Ti2Hf2N4Br3Cl [Pm] / optB88-vdW / E_mix (ref. HfTiN2Cl2 and HfTiN2Br2, both P21/m): -3.287 meV per atom
Ti2Hf2N4BrCl3 [Pm] / optB88-vdW / E_mix (ref. HfTiN2Cl2 and HfTiN2Br2, both P21/m): 7.450 meV per atom